Within CCSD(T)//ωB97X-D3(BJ), the gas-phase dissociative electron attachment e⁻ + TeMe(SH) → Te(SH)⁻ + CH3 (remark: not checked against measurements) is found to have a thermochemical threshold energy at 0 K of 0.13 eV.

an O vacancy near the interface of SiO2 on Si(001) (0.0 Å into the Si from interface 1, total charge 0, reaction: Si-Si + HF → Si-F + H-Si) was studied in DFT-r2SCAN (remark: one path at one site in one model; an end point may not be fully relaxed; more than one step, with one saddle converged; not checked against measurements), where its energy of the transition state relative to the neutral site alone and HF in the gas equals 1.32 eV.

the gas-phase ion-pair formation e⁻ + AlMe2(O2CH) → AlMe(O2CH)⁺ + CH3⁻ + e⁻ was studied in ωB97M-V//ωB97X-D3(BJ) (remark: not checked against measurements), where its thermochemical threshold energy at 0 K equals 9.92 eV.

Within DFT-r2SCAN, the 3C polytype of SiC (F-43m) with phosphorus substituting for 3.7% of the silicon at a dopant density of 1.8×10²¹ cm⁻³ (non-SOC calculation, ordered array of neutral impurities, host at its undoped r2SCAN lattice constants) (remark: the same calculation in HSE06 missed its lab check) is found to have a calculated change in the band gap (undoped host with as many electrons in jellium) of -0.016 eV, an optical effective mass (undoped host with as many electrons in jellium) of 0.380 m_e and a unscreened plasma energy (undoped host with as many electrons in jellium) of 2.55 eV.

Within r2SCAN+rVV10, the reaction Al-O + HBr → Al-Br + H-O of one molecule with one Al-O bond in amorphous Al2O3 (at one 1.88 Å bond picked for a low transition state, with the attacked Al bonded to 5 O, and the leaving O to 3 Al at angles of 94° and 131° to the bond) (remark: a learned potential made the glass; other bonds change too; the molecule falls apart with no barrier; the attacked bond doesn't fully break) is found to have a zero-point correction to the reaction energy (from the free gas and the empty glass) of 0.16 eV.

the gas-phase reaction AlF(OH)2 → AlF(OH) + OH was studied in ωB97M(2)//PBE0-D3(BJ) (remark: not checked against measurements), where its bond dissociation enthalpy at 298 K equals 531.7 kJ/mol.

the gas-phase dissociative ionization e⁻ + Hf(MeCp)2Me(OMe) → Hf(MeCp)2(OMe) + CH3⁺ + 2 e⁻ was studied in r2SCAN-D4//ωB97X-D3(BJ) (remark: not checked against measurements), where its thermochemical threshold energy at 0 K equals 12.72 eV.

the gas-phase reaction Al(acac)3 → Al(acac)2 + acac (acac: acetylacetonato) was studied in ωB97M-V//PBE0-D3(BJ) (remark: not checked against measurements; the program warned about an electronic state), where its bond dissociation enthalpy at 298 K equals 467.6 kJ/mol, its Gibbs energy of reaction at 298 K and 1 bar equals 404 kJ/mol, its Gibbs energy of reaction at 500 K and 1 bar equals 358 kJ/mol and its Gibbs energy of reaction at 700 K and 1 bar equals 312 kJ/mol.

the reaction of Ga(C2H5)3 with Si2H6 to form Ga(C2H5)2(SiH3) and SiH3CH2CH3 in the gas phase was studied in CCSD(T)//ωB97X-D3(BJ) (remark: not checked against measurements), where its reaction enthalpy at 298 K equals -23.5 kJ/mol.

Within r2SCAN+rVV10, wurtzite AlN doped with 16.7% Ga on the cation sites (unstressed, disorder represented by a single Al40Ga8N48 quasirandom cell) is found to have a volume per cation site of 21.06 Å³, a c/a ratio of 1.609 and a mean internal parameter u of 0.3804.

Within ωB97M-V/SMD//B3LYP-D4, the second transition state in the aqueous cleavage of the Si-N bond of Si(NH2)2F-NHSiH3 (a cluster model of silicon nitride) by HF with acetic acid (3 further explicit waters, etchant at 1 mol/L, its parts already together, associative path; at this point: H transfer) is found to have a Si-N Wiberg bond order (bond to the leaving group) of 0.79, an intrinsic atomic orbital charge on the central Si of 1.88 e and an intrinsic atomic orbital charge on the leaving N of -1.19 e.

Within DFT-HSE06, an O vacancy near the interface of SiO2 on the (0001) and (000-1) faces of 4H-SiC (0.7 Å into the amorphous SiO2 from interface 2, the C face, (000-1), of 4H-SiC against SiO2, at a site bonded to 1 C + 1 Si) (remark: one site in one model; one charge is only metastable; this method missed its lab check) is found to have a transition level above valence band of amorphous SiO2 (0/-1) of 6.29 eV and a transition level below conduction band of amorphous SiO2 (0/-1) of 1.18 eV.